formula, system, theory, remark, result
amorphous indium gallium oxide with an atomic In:Ga ratio of 1:2, metal with a share of the trapped electrons at an O vacancy (charge 0), r²SCAN, "such values missed their lab check, which had only other elements; a learned potential made the glass; some sites may ionize in a larger cell; some sites include a lasting rearrangement of the glass", size of the quadrupole coupling C_Q of ¹¹⁵In (mean over 25 sites where that is In) 298 MHz; size of the quadrupole coupling C_Q of ¹¹⁵In (lowest of 25 sites where that is In) 96 MHz; size of the quadrupole coupling C_Q of ¹¹⁵In (highest of 25 sites where that is In) 492 MHz; scatter (1σ) of the size of the quadrupole coupling C_Q of ¹¹⁵In (over 25 sites where that is In) 100 MHz; size of the quadrupole coupling C_Q of ¹¹⁵In (mean over the 5 sites where it's bonded to 3 O) 365 MHz; size of the quadrupole coupling C_Q of ¹¹⁵In (mean over the 14 sites where it's bonded to 4 O) 270 MHz
amorphous indium gallium oxide with an atomic In:Ga ratio of 1:1, metal atom (of those within 4 Å) whose 1s level changes most at interstitial H (charge +1), r²SCAN, "such values missed their lab check, which had only other elements; a learned potential made the glass; some sites include a lasting rearrangement of the glass", size of the quadrupole coupling C_Q of ¹¹⁵In (mean over 19 sites where that is In) 217 MHz; size of the quadrupole coupling C_Q of ¹¹⁵In (lowest of 19 sites where that is In) 68 MHz; size of the quadrupole coupling C_Q of ¹¹⁵In (highest of 19 sites where that is In) 342 MHz; scatter (1σ) of the size of the quadrupole coupling C_Q of ¹¹⁵In (over 19 sites where that is In) 76 MHz; size of the quadrupole coupling C_Q of ¹¹⁵In (mean over the 13 sites where it's bonded to 5 O) 230 MHz; size of the quadrupole coupling C_Q of ¹¹⁵In (mean over the 5 sites where it's bonded to 6 O) 168 MHz
amorphous 2:3:1 indium-gallium-zinc oxide, metal with a share of the trapped electrons at an O vacancy (charge 0), r²SCAN, "such values missed their lab check, which had only other elements; a learned potential made the glass; some sites may ionize in a larger cell; some sites include a lasting rearrangement of the glass", size of the quadrupole coupling C_Q of ¹¹⁵In (mean over the 5 sites where it's bonded to 5 O) 205 MHz
low-density amorphous InGaZnO₄ (5.24 g/cm³), metal atom (of those within 4 Å) whose 1s level changes most at interstitial H (charge +1), LAK on r²SCAN geometries, "such values missed their lab check, which had only other elements; a learned potential made the glass; most sites include a lasting rearrangement of the glass", size of the quadrupole coupling C_Q of ¹¹⁵In (mean over 7 sites where that is In) 243 MHz; size of the quadrupole coupling C_Q of ¹¹⁵In (lowest of 7 sites where that is In) 146 MHz; size of the quadrupole coupling C_Q of ¹¹⁵In (highest of 7 sites where that is In) 351 MHz; scatter (1σ) of the size of the quadrupole coupling C_Q of ¹¹⁵In (over 7 sites where that is In) 60 MHz